Calculated properties

r²SCAN+SOC predicts that orthorhombic OsCuLa2Si6 in #38 has an average volume per atom of 18.0 Å³/atom.
r2SCAN meta-GGA gives Cu2Te2S in C2/m an average volume per atom of 22.7 Å³/atom.
r2SCAN meta-GGA predicts that rhombohedral LaLiS2 in #160 has an average volume per atom of 24.9 Å³/atom.
PET-OMAD-S (machine-learned potential) predicts that TiTaAlC in P-3m1 has an average volume per atom of 13.9 Å³/atom.
DFT (PBEsol) predicts that IrPdNi2Si2 in P4mm has an average volume per atom of 12.2 Å³/atom.
HSE06 hybrid DFT predicts that trigonal In4NP2As in #156 has an average volume per atom of 23.6 Å³/atom.
r²SCAN+rVV10 gives rhombohedral ZnIr2Ba2 in #166 an average volume per atom of 32.8 Å³/atom.
r2SCAN meta-GGA predicts that orthorhombic Co2Sc2Mg in #71 (pressurized to 1.5 GPa) has an average volume per atom of 16.4 Å³/atom.
MACE-MPA-0 (machine-learned potential) predicts that tetragonal Li5PO in #123 has an average volume per atom of 11.2 Å³/atom.
r2SCAN meta-GGA predicts that orthorhombic Mo2Ti in #63 has an average volume per atom of 15.7 Å³/atom.
DFT (PBEsol) gives tetragonal Ag2CaSe4 in #88 an average volume per atom of 23.9 Å³/atom.
WC predicts that TaRu5 in P-62m has an average volume per atom of 14.1 Å³/atom.